Computed values

Crystal & Space group & Theory & Remark & Result \\
\hline
cobalt disilicide & No. 191 & WC & doubtful & maximum site-projected spin moment 0.001 Bohr magnetons \\
CuAu-ordered AsGa₂P & - & DFT-r2SCAN & - & elastic constant C33 127.5 GPa; elastic constant C44 69.81 GPa; VRH Poisson's ratio 0.224; empirical Vickers hardness estimate 8.549 GPa; longitudinal sound speed in the polycrystalline material 5.798 km/s; speed of sound (shear waves, polycrystal) 3.457 km/s \\